compound; symmetry; system; expt.; theory; cohesive energy [eV/atom]
Cu2O(SO4); C2/m; -; -; r2SCAN; 4.21
hcp Hf; P6_3/mmc, hexagonal; -; cohesive energy = 6.44 eV per atom (hexagonal); r2SCAN; 6.43
YAl2; Fd-3m; on the r2SCAN structure; -; RPA; 4.18
P2 Pd3 S8; P-3m1, trigonal; -; -; r²SCAN+rVV10; 3.84
Ni3 Si1; Pm-3m, cubic; -; -; r2SCAN; 5.09
CsCl-type ScPd; -; -; -; r²SCAN+rVV10; 5.23
zinc-blende GaP; F-43m; on the r2SCAN structure; cohesive energy = 163 kcal/mol; diffusion Monte Carlo; 3.66
tetragonal LaOCl; -; -; -; r²SCAN+rVV10; 6.38
AuBe5-type ZrNi5; -; -; -; r²SCAN+rVV10; 5.39
B2 TiFe; -; geometry optimized with r2SCAN; -; RPA; 4.76
LiLuF4; I41/a; -; -; r²SCAN+rVV10; 5.67
Rb3Ta2AsS11; Cc; -; -; r2SCAN; 4.15